PBEsol gives C4CdHgN4S4 [#82] (under uniaxial strain of +3% in the [100] direction, other dimensions fixed) a lowest optical phonon at the zone centre (negative if imaginary) of 30.48 cm⁻¹, a mean electronic relative permittivity of 3.358 and a long-wavelength refractive index (mean over directions) of 1.833. In the lab, unstrained C4CdHgN4S4 (I-4) shows a refractive index of 2.073 (single crystal, at 435.8 nm, in the basal plane, 293 K).
SevenNet-0 (machine-learned potential) gives C4HfSiTi2 [#156] (remark: doubtful: it relaxed to a cell whose proportions differ from the given one's by over 8%) an energy of formation of -0.3 eV/atom.
PET-OMat-S+D3(BJ) (machine-learned potential) gives strontium bismuth indium sulfide (Sr2BiInS5) [#36] a bulk modulus of 47 GPa.
rSCAN predicts that intermetallic AgIr7 [#123] has a density of states within about 0.2 eV of the Fermi level of 0.863 states/eV per atom.
PET-OMat-S (machine-learned potential) predicts that Cd2GeN4Si [#82] has a volume of 13 Å³/atom.
SCAN predicts that intermetallic Ti6ZnGa [#200] has a volume of 16 Å³/atom.
PET-MAD-S 1.6 (machine-learned potential) predicts that ScIn2AlN4 [Cmmm] (-1% uniaxial strain along [001]) has a volume of 11 Å³/atom.
MS1 gives zinc-blende magnesium selenide (-1.5% biaxial strain parallel to (110)) a volume of 26 Å³/atom.